Compound; Space group; Theory; σ_abs/V for a small spherical nanoparticle in water at λ = 400–700 nm [μm²/μm³]; σ_abs/V for a small spherical nanoparticle in water at λ = 700–1350 nm [μm²/μm³]
Sc2NiSi; #38; r2SCAN meta-GGA; 20; 5.2
NbIrAuZn; #99; r2SCAN meta-GGA; 13; 4.7
Ta5NbMo6; #71; r2SCAN meta-GGA; 13; 4.1
Sc6MoAs2; #189; r2SCAN meta-GGA; 16; 4.3
LaFe2Si; #166; r2SCAN meta-GGA; 18; 5.0
Ag5SeF4; #87; r2SCAN meta-GGA; 9.0; 12
Ag8InGa2; #12; r2SCAN meta-GGA; 17; 2.3
ScAg3Zn2; #194; r2SCAN meta-GGA; 25; 3.8
ScHfCu2Ge2; #156; r2SCAN meta-GGA; 12; 3.7
Pt2AuBi4; #227; r²SCAN+rVV10; 12; 4.8
Hf2Ni2Ga; #127; r2SCAN meta-GGA; 14; 4.3
ZrRhGa4; #63; r2SCAN meta-GGA; 11; 4.1